Computed values

We ran HSE06 on LaHgHfP3 in P21/m and found that its calculated band gap is 0.0 eV.
We ran HSE06 on brookite titanium dioxide (+2.25% shear strain between [100] and [001]) and found that its lowest optical phonon at the zone centre (negative if imaginary) is 118.4 cm⁻¹.
When SnCuSb in Pmn2$_{1}$ is calculated with MS-PBEl, the density of states within about 0.2 eV of the Fermi level is 0.396 states/eV per atom.
When Al$_{2}$CdZnBr$_{8}$ in P1 is calculated with rVV10, the shear modulus (Hill average) is 6.99 GPa, the Young's modulus (Hill average) is 17.77 GPa and the Poisson's ratio (Hill average) is 0.271.
We ran AFQMC on SiCN$_{2}$ in Pmn2$_{1}$ and found that its cohesive energy is 5.540 eV/atom.
When Ca$_{2}$SrAs$_{2}$ in P$\bar{3}$m1 (-2.4% biaxial strain in the (0001) plane) is calculated with r2SCAN, the volume is 30 Å³/atom.
When BiYK$_{2}$Se$_{4}$ in P2/m is calculated with r2SCAN, the formation energy is -1.5 eV/atom.
We ran PET-MAD-S 1.6 (machine-learned potential) on Cs$_{4}$SiCN$_{4}$ in C2/m and found that its bulk modulus is 20 GPa.
We ran PET-OMAD-S (machine-learned potential) on CaY3Pt4Zn2 in C2 (on the lattice of CaY3Pt4Cd2) and found that its lowest optical phonon at the zone centre (negative if imaginary) is 61.72 cm⁻¹.
When CrTa$_{5}$ in C2/m is calculated with r2SCAN, the volume is 17 Å³/atom.
When Ga$_{2}$ZnMgSr in I$\bar{4}$m2 (+0.75% biaxial strain in the (110) plane) is calculated with HISS, the calculated band gap is 0.0 eV.
When In3AlAs2Sb2 in P3m1 is calculated with PBEsol, the lowest optical phonon at the zone centre (negative if imaginary) is 25.94 cm⁻¹.
We ran HSE06 on Be$_{2}$Cd$_{2}$STe$_{3}$ in P3m1 and found that its volume is 26 Å³/atom.
We ran HSE06 on LiRh$_{2}$Zr in P4/mmm and found that its bulk modulus is 154 GPa.
When ZnCd$_{2}$SeTe$_{2}$ in I$\bar{4}$m2 is calculated with PBEsol, the lowest optical phonon at the zone centre (negative if imaginary) is 38.29 cm⁻¹.
When In$_{3}$PtBa in I4mm is calculated with LDA, the volume is 25 Å³/atom.